Calculations on La2YIn3S6 (C2/m) with SCAN yield an electron effective mass m* of 0.83 mₑ.